Crystal; Space group; Method; Mean atomic volume [Å³ per atom]
FeZn2Al6; P-62m; PET-OMat-S (machine-learned potential); 15
Zn₃Ag₃Mg; P6₃/m; r2SCAN+D4; 16
B2 Mo₀.₅W₀.₅; Pm3̄m; MS2; 16
Ni₃AlRh₄Mo₈; I4/mmm; PET-OMat-S (machine-learned potential); 14